First-principles data

Compound, Space group, Theory, Energy relative to the composition-weighted average of IrNi5Cu2 and IrNi5Au2 in their Immm forms [meV/atom]
IrNi5CuAu, Immm, PBEsol, 4.333